DFT results

r²SCAN on r²SCAN+rVV10 geometries gives a free-standing (001) film of 6 cation layers cut from monoclinic (P21/c) HfO2 (with 1 × (O added as a peroxide) on each face per 26 Å² cell) (remark: not checked against measurements) a surface energy (mean of both faces, relative to the crystal and free O2 at 0 K) of 1.84 J m⁻², a relative energy (references: bulk monoclinic P21/c and free O2, 0 K) of 505.8 meV per cation, an energy of the peroxide-bearing film minus that of the bare film and the O2 consumed, per added O of 0.127 eV and an absolute vacuum-level difference between the two surfaces of 0.00 eV.
one-shot HSE06 on r²SCAN+rVV10 orbitals and geometries predicts that a freestanding Hf0.5Zr0.5O2 membrane with (110) faces and 4 cation layers, derived from the tetragonal P42/nmc polymorph (2 H2O adsorbed on each side of the slab per 26 Å² cell, Hf and Zr on alternating planes, indexed to a 3.6 × 3.6 × 5.2 Å bulk cell) (remark: the same calculation in r2SCAN+rVV10 missed its lab check) has a surface energy (mean of both faces, relative to the crystal and free H2O at 0 K) of -0.12 J m⁻².
r²SCAN+rVV10 gives a free-standing cubic (P-43m) ZrO2(111) slab with 4 cation layers (bare slab, symmetry preserved) (remark: not checked against measurements; keeps its phase only while its symmetry is held) a surface energy (mean of both faces) of 1.39 J m⁻², a relative energy with the bulk monoclinic (P21/c) phase set to zero of 577.8 meV per cation, an energy relative to the most stable structure found for this film of 10 meV per cation and an absolute vacuum-level difference between the two surfaces of 0.06 eV.